Calculated properties

| compound | space group | case | method | remark | result |
|---|---|---|---|---|---|
| gas-phase oxidative addition NbCp(CO)3 + CH3OH → NbH(CH3O)Cp(CO)3 | - | - | ωB97M-V//ωB97X-D3(BJ) | - | Eckart tunneling factor at the highest transition state (100 °C) 3.4; Eckart tunneling factor at the highest transition state (200 °C) 2.1; Eckart tunneling factor at the highest transition state (300 °C) 1.6; Eckart tunneling factor at the highest transition state (400 °C) 1.4 |
| Si-Cl scission by HF2⁻ (aq., SiH(SiH3)2-Cl cluster for post-halogen-etch Si) | - | 3 additional explicit H₂O, etchant at 1 mol L⁻¹, associative reaction path | ωB97M-V/C-PCM//B3LYP-D4 | this method missed its lab check; no saddle was found, so a constrained structure stands in for it | Gibbs energy of the second transition state relative to the separated reactants (Si-Cl breaks, 25 °C) -14.9 kJ/mol |
| a-InGaZnO4 surface at a coverage of 6.9 OH/nm² | - | band of the O-H stretch of weakly hydrogen-bonded OH bonded to two Zn (the higher in wavenumber of 2 such; one mode per cell) at the reacting site before the step O-MoO2Cl* + H2O → O-MoO2(OH)* + HCl (earlier: MoO2Cl2 binds at O-H and loses Cl as HCl), simulation cell of 1.2 nm² | rev-vdW-DF2 | not checked against measurements; one small patch, and a learned potential made the glass | infrared intensity (per cell, field normal to the surface) 33 km/mol |
| alpha-Al2O3 | R-3c, no. 167 | vanadium atom occupying an aluminum lattice site, charge state +2 | HSE06 | - | distance from V to O (the 3 nearest O) 1.76 Å; stretching force constant between V and O (the 3 nearest O) 16.6 eV/Å²; distance from V to O (the 4th to 6th nearest O) 1.99 Å; stretching force constant between V and O (the 4th to 6th nearest O) 2.3 eV/Å² |
| clean W(110) surface | - | one impact of a neutral 25 eV H atom, normally incident, aimed 0.87 Å from a top-layer W atom and 0.84 Å from one 2.1 Å deep, substrate temperature 0 K, depths relative to the highest substrate atom, negative above it | r²SCAN molecular dynamics | one trajectory, not a mean; leaves out the loss to the electrons, which may be larger | kinetic energy of the slab (at 0.1 fs) 0.00 eV; kinetic energy of the slab (at 1 fs) 0.00 eV; kinetic energy of the slab (at 1.9 fs) 0.00 eV; kinetic energy of the slab (at 2.8 fs) 0.00 eV; kinetic energy of the slab (at 3.8 fs) 0.05 eV; kinetic energy of the slab (at 4.7 fs) 0.09 eV |
| aqueous MoO2(OH)-OMoO2OH + F⁻ reaction (Mo–O cleavage, MoO3 cluster model) | - | pathway with the entering group first bound to the metal, at 1 M etchant with 4 more explicit waters | ωB97M-V/SMD//B3LYP-D4 | this method missed its lab check; the metal has fewer neighbors than in many solids, so may react far more easily than its film; the metal may hold too few waters; ωB97M-V's barriers on metals are below measured ones; forms with a further bridge, which can be much lower, were left out | gas-phase electronic part of the Gibbs energy barrier at 25 °C 67.9 kJ/mol; continuum solvation part of the Gibbs energy barrier at 25 °C -11.4 kJ/mol; zero-point part of the Gibbs energy barrier at 25 °C -14.4 kJ/mol; thermal enthalpy part of the Gibbs energy barrier at 25 °C -2.0 kJ/mol; entropic (-TΔS) part of the Gibbs energy barrier at 25 °C 1.3 kJ/mol |
| Cl-substituted CdTe (F-43m, 1.56% Cl occupancy on the Te site, 2.3×10²⁰ cm⁻³) | - | periodically arranged neutral impurities, cell dimensions from r2SCAN+rVV10 for the undoped crystal, no spin-orbit interaction | LAK on r²SCAN geometries | not checked against measurements | Fermi level above the conduction band edge 0.680 eV |
| tetragonal SrTiO3(001) (SrO termination), clean at the outset, carrying 9.9 adsorbed HCl per nm² | - | cell area 1.21 nm² | r²SCAN+rVV10 | a rebuilt layer, which a real surface needn't reach | shift of the vacuum level from the unmodified surface (against the potential deep in the slab) 4.39 eV |
| Mo(110) slab with a p(2×1) array of O adatoms in threefold-coordinated hollows (½ monolayer) | - | surface Mo atom (bonded to O and 10 Mo, and to F of the adsorbate; 1.1 Å below the adsorbate-free surface's top heavy atom) beside intact adsorbed CF2, adsorbed at an areal density of 0.89/nm² | RPBE ΔSCF on r²SCAN+rVV10 geometries | its lab check passed, but had no case like this | core-level Mo 3d5/2 binding energy (from the Fermi level, calibrated to one measured line) 228.09 eV; core-level Mo 3d5/2 binding-energy shift (relative to the substrate's own line) 0.19 eV |
| amorphous In-Zn oxide (In:Zn = 1:1) | - | Zn atom (bonded to 4 O at 1.93 to 2.08 Å), defect-free, quenched sample 5 | LAK on r²SCAN geometries | such values missed their lab check; a learned potential made the glass | quadrupole coupling C_Q of ⁶⁷Zn -17.5 MHz |
| gaseous HfCl(OMe) | - | name: chloro(methoxo)hafnium | binary-encounter-Bethe (BEB) theory on G0W0 levels//ωB97X-D3(BJ) | not checked against measurements; the spin-orbit correction may lower a closed shell slightly too much | total electron-impact ionization cross section at 8 eV 0.319 Å²; total electron-impact ionization cross section at 10 eV 1.13 Å²; total electron-impact ionization cross section at 12 eV 1.91 Å²; total electron-impact ionization cross section at 15 eV 3.88 Å²; total electron-impact ionization cross section at 20 eV 6.85 Å²; total electron-impact ionization cross section at 30 eV 10.6 Å² |
| bare Rh(111) | - | band of the rock of CH3 bonded to C (mixed with the twist of CH2 bonded to C and Zn; twist of CH2 bonded to C and Rh; the highest in wavenumber of 4 such; 2 modes per cell) at the reacting site after the step ZnEt2 → ZnEt* + Et*, 1.0 nm² cell | rev-vdW-DF2 | not checked against measurements; the product may have lower forms | infrared intensity (per cell, field normal to the surface) 0.0 km/mol |